Simulation summary

| formula | space group | case | theory | remark | result |
|---|---|---|---|---|---|
| Hf0.5Zr0.5O2:Ce (Pca2₁, Ce on 12.5% of cation sites) | - | (001) film at 0% biaxial strain, one quasi-random Hf14Zr14Ce4O64 cell, lowest unconstrained path found for polarization reversal in 32 formula units | LDA | not checked against measurements | switching barrier 28.1 meV per formula unit |
| a shorted capacitor of polar (Pca21) Hf0.5Zr0.5O2 (111) between Pt(111) electrodes | - | 6 cation planes thick, ordered alloy, fcc Pt strained to fit the film, abrupt single-domain model, polarization counted from cubic fluorite, with 1/2 H added for each outermost cation at its top interface, polarized toward the top interface | PBEsol on r2SCAN+rVV10 geometries | the same calculation in HSE06 missed its lab check; an electrode reconstructed | electron barrier (interface that the polarization points away from) 2.09 eV; electron barrier (interface that the polarization points toward) 1.89 eV; hole barrier (interface that the polarization points away from) 1.93 eV; hole barrier (interface that the polarization points toward) 2.13 eV |
| gas-phase reaction GeH4 + HN(CH3)2 → GeH3N(CH3)2 + H2 | - | - | PW6B95-D3(BJ)//ωB97X-D3(BJ) | the same calculation in ωB97M-V missed its lab check on activation energies | activation enthalpy at 298 K (from separated reactants, singlet path) 179.6 kJ/mol |
| Sc/W-codoped HfO2 in the antipolar Pbca phase, 6.25 cation% Sc and 3.12 cation% W | - | stress-free, one quasi-random Hf29Sc2WO64 cell | LDA | not checked against measurements | shortest edge of the pseudocubic cell 4.939 Å; middle edge of the pseudocubic cell 4.995 Å; longest edge of the pseudocubic cell 5.169 Å |
| AlSb | F-43m, no. 216 | interstitial H at the core of the 30° Shockley partial dislocation with Al core atoms, Burgers vector 1/6⟨112⟩, line along ⟨110⟩, glide plane (111), core structure: glide set, with its core atoms paired along the line, one defect per 17.5 Å of line | r2SCAN | this method missed its lab check in Si; includes the potential of a charged line, which depends on the cell | binding energy to the dislocation (positive if they attract, Fermi level 0.14 eV above the valence band) 1.81 eV; binding energy to the dislocation (positive if they attract, Fermi level 1 eV above the valence band) 0.77 eV |
| monoclinic β-Ga2O3 (C2/m) with 1.67% of the Ga atoms replaced by Y (6.3×10²⁰ cm⁻³) | - | periodic array of neutral dopants, site beside 6 O, at the undoped r2SCAN lattice, no spin-orbit coupling | TASK on r2SCAN geometries | not checked against measurements | shift of the valence band edge on doping (aligned at the host's cores) -0.007 eV; spectral weight kept by the valence band edge 98 %; share of the valence band edge on Y 0.2 %; shift of the conduction band edge on doping (aligned at the host's cores) 0.060 eV; spectral weight kept by the conduction band edge 97 %; share of the conduction band edge on Y 0.3 % |
| zinc-blende BN | - | Si-vacancy pair (Si_B–V_B), in its lowest form at each charge | DD-r2SCAN | not checked against measurements | transition level above valence band (-1/-2) 3.40 eV; pressure coefficient of the transition level's height above the valence band (-1/-2) 6 meV/GPa; pressure coefficient of the transition level's depth below the conduction band (-1/-2) -2 meV/GPa |
| SiC | F-43m, no. 216 | in compression along [100], other stresses relaxed | r2SCAN | - | transverse strain (perpendicular to the load and to [010], at 0.8% compressive strain) 0.2 %; transverse strain (perpendicular to the load and to [010], at 2% compressive strain) 0.5 %; transverse strain (perpendicular to the load and to [010], at 4% compressive strain) 1.1 %; transverse strain (perpendicular to the load and to [010], at 6% compressive strain) 1.7 %; transverse strain (perpendicular to the load and to [010], at 8% compressive strain) 2.4 %; transverse strain (perpendicular to the load and to [010], at 10% compressive strain) 3.1 % |
| bare monoclinic ZrO2(-111) | - | ordered monolayer of the amine C6H7N (R-NH2 → RNH2*, R = phenyl), 2.25 molecules per nm², 1 per cell | r2SCAN+rVV10 on rev-vdW-DF2 geometries | this kind of calculation missed its lab check; such changes were mostly too negative | change in work function on coating (the step in the vacuum level, with no band bending) -1.13 eV |
| F-terminated amorphous HfO2 (6.7 F nm⁻²) | - | surface F atom (bonded to Hf; 1.8 Å below the adsorbate-free surface's top heavy atom) beside intact adsorbed EtSH, coverage 0.84 per nm² | r2SCAN on r2SCAN+rVV10 geometries | one small patch, and a learned potential made the glass; the surface is metastable, as it has a lower form | Bader charge of F (ground state) -0.75 e; Bader charge of F (with the core hole, counting its charge) 0.01 e |
| cristobalite-like GeSe2 | I-42d, no. 122 | B interstitial | HSE06 | - | distance from the B atom to its nearest neighbour, Se (charge -3) 1.99 Å |
| (100) silicon substrate, originally bare with buckled dimers in a p(2×2) pattern, that has taken up 6.8 × 10¹⁴ HF/cm² | - | recoil ejection of H from the surface, kick along the outward normal to the H atom, which has 1 H-Si bond to the surface and lies 1.88 Å below the highest atom, 1.18 nm² cell at 0 K, one trajectory after a recoil of 3.729 eV | r2SCAN molecular dynamics | - | kinetic energy of the H along the normal (at 42.91 fs) 0.14 eV; kinetic energy of the H along the normal (at 53.41 fs) 0.14 eV; kinetic energy of the H along the normal (at 62.41 fs) 0.14 eV |
| amorphous SiO2 surface with 1.4 free OH/nm² | - | etch step (*O)2SiF2 + HF(g) + H2O(g) → (*O)SiF3 + *OH + H2O(g) (HF breaking the Si-O back bond, with H2O as the proton's relay; once the site has reacted with 1 HF), at the Si that starts bonded to F at 1.58, F at 1.58, O at 1.59 and O at 1.60 Å, whose 1.60 Å bond breaks, 1.45 nm² cell | rev-vdW-DF2//r2SCAN+rVV10 | r2SCAN+rVV10 missed its lab check on barriers; a higher saddle may lie on the way; one patch of a glass that a learned potential made; one site of one small amorphous model; the saddle covers only a later part of the step; the saddle covers only part of the step; the saddle may be that of another motion; the surface is metastable, as it has a lower form | reverse barrier (from the adsorbed products) 0.74 eV |
| third intermediate in the aqueous cleavage of the Si-N bond of Si(NH2)F2-N(SiH3)2 (a cluster model of silicon nitride) by HF with H3PO4 | - | 3 further explicit waters, etchant at 1 mol/L, its parts already together, associative path; at this point: adduct | ωB97M-V/SMD//B3LYP-D4 | - | Si-N Wiberg bond order (bond to the leaving group) 0.45; intrinsic atomic orbital charge on the central Si 1.91 e; intrinsic atomic orbital charge on the leaving N -1.08 e; Si-O Wiberg bond order (new bond) 0.57 |
| the gas-phase oxidative addition Mo(EtCp)2 + CH3OH → MoH(CH3O)(EtCp)2 | - | - | PW6B95-D3(BJ)//ωB97X-D3(BJ) | the same calculation in ωB97M-V missed its lab check on transition metals' reaction enthalpies | reaction enthalpy at 298 K -109.1 kJ/mol |
| amorphous phase of In-Ga-Zn-O with 2:1:1 cation stoichiometry | - | Zn atom (bonded to 3 O and 1 H; to 3 O without the defect; 1.73 Å from the defect) at an O vacancy with one H 2.3 Å away (charge -1; as H on metal; the missing O was bonded to 1 In, 1 Ga and 1 Zn; the metals nearest to the vacant site are Ga at 1.6 Å, In at 1.8 Å, Zn at 2.6 Å, Zn at 2.9 Å and Ga at 3.4 Å) | r2SCAN | not checked against measurements; a learned potential made the glass; metals trap two of the electrons, and in HSE06 such forms are almost never as stable as charge +1; without the cell's charged background, about 0.2 eV higher per unit of positive charge; with the core hole its sign may differ | initial-state Zn 1s binding-energy shift (relative to its element's mean in the defect-free film) -0.18 eV; initial-state Zn 1s binding-energy shift (relative to the same atom without the defect) -0.63 eV |
| added Fe atom in a-SiCN:H (H content 39 at.%) | - | charge 0, mean over cells' lowest sites | r2SCAN | the glass is a bond-switching model | Bader charge of Fe 1.08 e; net spin moment 4 μB |
| surface reaction cyclo[CCCCHCHCH](ads) → cyclo[CCCCCHCH](ads) + H(ads) on Ti5Si3(0001) with mixed Si/Ti termination | - | - | r2SCAN+rVV10//rev-vdW-DF2 | the same calculation in rev-vdW-DF2 missed its lab check; run without spin, with rev-vdW-DF2's change with spin added; the program warned about an electronic state | activation barrier from the adsorbed reactant 2.49 eV |
| surface reaction Mo(CO)6* → Mo(CO)5* + CO* over Si-terminated tetragonal MoSi2(112) pre-covered by 6.1 Cl atoms per square nanometre | - | 1.65 nm² cell | harmonic transition-state theory on RPBE//rev-vdW-DF2 | the surface itself rearranges; the search may have missed a lower arrangement of the layer; may include a further rebuilding of the surface; may be too fast, as any rise to the separated fragments isn't counted | log10 of the reaction probability per collision from the gas (300 °C, if the layer doesn't block it) -21.1 |
| the aqueous conversion of [TaO(C2O4)(OH)3]²⁻ (distorted octahedral, singlet, ligand bound by 2 carboxyl O) to [Ta(C2O4)(OH)5]²⁻ (pentagonal bipyramidal, singlet, ligand bound by 2 carboxyl O) | - | balanced by liquid water; ligand, in any protonation state: oxalate | ωB97M-V/SMD//B3LYP-D4 with no outer waters | not checked against measurements | standard Gibbs energy change at 25 °C 26.2 kJ/mol |
| O dangling bond (backed by three Hf) with Cl in place of the O near the interface of amorphous HfO2 on monolayer WS2 | - | 1.9 Å into the amorphous HfO2 from interface 1 | HSE06+D3(BJ) | one site in one model; not checked against measurements | passivation reaction energy (negative if exothermic) exchanging atoms with Cl2 molecules and O2 molecules (Fermi level at mid-gap of monolayer WS2) -0.31 eV |
| inward hydrogen diffusion at TaSi2(10-12) (Si-terminated) | - | the most weakly bound atom of an adsorbed layer of 9.8 H atoms/nm² (10 per cell), with the others left on the surface, from its most stable site on the surface to that up to 2.15 Å deep | r2SCAN+rVV10 on rescaled rev-vdW-DF2 geometries | not checked against measurements; metastable, as a structure with another adatom moved lies lower | overall barrier (without zero-point energy) 1.29 eV |
| low-density a-InGaZnO4 model with ρ = 4.75 g·cm⁻³ | - | Zn atom (bonded to 4 O; 3.95 Å from the defect) at an O vacancy with one H 4.3 Å away (charge +1; as H on metal; the missing O was bonded to 2 In and 1 Ga; the metals nearest to the vacant site are Ga at 1.9 Å, In at 2.4 Å, In at 2.9 Å, Zn at 3.3 Å and Zn at 4.0 Å) | LAK on r2SCAN geometries | such values missed their lab check; a learned potential made the glass | quadrupole coupling C_Q of ⁶⁷Zn 18.5 MHz |
| thermal ALD of Ni2Al3 on Al-terminated Ni2Al3(10-11) using Ni(CO)4, AlI3 and H2 in sequence | - | doses: 10 Pa for 2 s then 100 Pa for 10 s then 100 Pa for 10 s, with 5 s purges | a mean-field microkinetic model on rev-vdW-DF2 (worse than guessing on published processes) | this model missed its lab check; growth from the precursor alone may be false; the model has no sink for the precursor's carbon, so any that stays limits growth; unlimited, CVD-like growth from an endless supply of gas, off the film's composition, with solid C favoured | net Al growth per cycle (100 °C) 0.00 atoms/nm²; net Ni growth per cycle (100 °C) 4.2 atoms/nm²; net Al growth per cycle (400 °C) 0.064 atoms/nm²; net Ni growth per cycle (400 °C) 460 atoms/nm² |
| interface-adjacent H interstitial in the Al2O3/In0.5Ga0.5As(110) heterostructure | - | 0.3 Å into the amorphous Al2O3 from interface 2, the lower (110) face of In0.5Ga0.5As against Al2O3, bonded to 1 As at charge +1, bonded to 1 Al + 1 Ga at charge -1 | r2SCAN | one site in one model; one charge is only metastable; includes a wider rearrangement of the stack; the same calculation in HSE06 missed its lab check | transition level above valence band of In0.5Ga0.5As (+1/-1) 0.42 eV |
| sapphire (Al2O3) | - | N-Zr pair (N_O–Zr_Al), charge -1, spin 1/2, about C1 symmetry, nucleus: Zr with 1 N at 2.06 Å and 5 O at 2.07 to 2.22 Å, part of the defect and with the most spin | r2SCAN on HSE06 geometries | - | net spin on the atom (in its Voronoi cell) 0.686 electrons |
| Re | P63/mmc | in tension along [2-1-10], other stresses relaxed | r2SCAN | in r2SCAN the structure is unstable, or nearly so, even before it's strained; the structure may change to another form before the highest stress | true tensile stress (at 8.1% tensile strain) 17.5 GPa; true tensile stress (at 8.8% tensile strain) 17.5 GPa; true tensile stress (at 10% tensile strain) 18.6 GPa; true tensile stress (at 12.5% tensile strain) 20.5 GPa; true tensile stress (at 14.2% tensile strain) 21.0 GPa; true tensile stress (at 15% tensile strain) 20.9 GPa |
| indium zinc oxide (amorphous, 2 In per 1 Zn) | - | O atom (neighbours In at 2.00 Å (which has 4 O), In at 2.12 Å (6 O), In at 2.16 Å (6 O); 2.0 Å from the defect) at an O vacancy (charge +2; the missing O was bonded to 3 In and 1 Zn; nearest metals In at 2.0 Å, Zn at 2.4 Å, In at 2.5 Å, In at 2.6 Å and Zn at 3.2 Å) | r2SCAN with a full core hole | such values missed their lab check; a learned potential made the glass | shift of the onset of the O K-edge absorption (relative to the same atom without the defect) -0.08 eV; shift of the centroid of the O K-edge absorption (relative to the same atom without the defect) 0.03 eV |
| amorphous Ga2O3 | - | Ga atom (bonded to 5 O; 3.41 Å from the defect) at interstitial H (charge -1; as H on metal; nearest metals Ga at 1.5 Å, Ga at 2.6 Å, Ga at 3.4 Å, Ga at 3.4 Å and Ga at 3.5 Å) | r2SCAN | such values missed their lab check; a learned potential made the glass; usually not the lowest form at this charge | quadrupole coupling C_Q of ⁷¹Ga -20.0 MHz; field-gradient asymmetry η 0.54 |
| Mo2C | Pbcn, no. 60 | cleavage along the (010) plane, ζ-Fe2N-type structure, axes a < c < b, cut between atomic planes 1.54 Å apart, with Mo and C outermost on both sides | r2SCAN | r2SCAN probably overstates the clean faces' magnetism | traction (at a rigid opening of 0.15 Å) 24.9 GPa; traction (at a rigid opening of 0.3 Å) 39.1 GPa; traction (at a rigid opening of 0.45 Å) 45.8 GPa; traction (at a rigid opening of 0.6 Å) 47.6 GPa; traction (at a rigid opening of 0.8 Å) 45.5 GPa; traction (at a rigid opening of 1.05 Å) 39.0 GPa |
| Li diffusion in bulk Rh | - | - | RPBE | the same calculation in r2SCAN missed its lab check | migration barrier of the pair of substitutional Li and a vacancy on Rh sites 1.55 eV; migration barrier of the Li interstitial or interstitialcy 1.52 eV |
| periclase (MgO) | - | Na-Sc pair (Na_Mg–Sc_Mg), in its lowest form at each charge | DD-r2SCAN | not checked against measurements | lowest principal value of the elastic dipole (positive if it expands the crystal) (charge 0) 9.3 eV; middle principal value of the elastic dipole (positive if it expands the crystal) (charge 0) 9.3 eV; highest principal value of the elastic dipole (positive if it expands the crystal) (charge 0) 9.9 eV |